Crystal & Symmetry & System & Theory & Mobility of electrons at 900 K by AMSET along the second-best axis [cm²/(V s)] & Share of polar phonons in the pure crystal's scattering of electrons at 900 K [%] & Rate at which polar phonons scatter electrons in the pure crystal at 900 K [per ps] & Mobility with 10¹⁹ electrons per cm³ at 900 K by AMSET [cm²/(V s)] & Conductivity with 10¹⁹ electrons per cm³ at 900 K by AMSET [S/cm] & Peak power factor with electrons at 900 K by AMSET along the best axis [μW/(cm K²)] \\
\hline
Ca2BiF & P21/c & temperature: 900, carriers: electrons, doping: 19 & DFT (r2SCAN) & 5 & 98 & 467.6 & 4 & 6 & 10.2 \\
Mg$_2$ZnAs$_2$ & P3m1 & temperature: 900, carriers: electrons, doping: 19 & DFT (r2SCAN) & 40 & 91 & 157.8 & 36 & 58 & 38.3 \\